DFT results

r²SCAN gives a neutral B vacancy in CuBC4N4 in P-43m (B-rich) an energy of formation of 5.1 eV.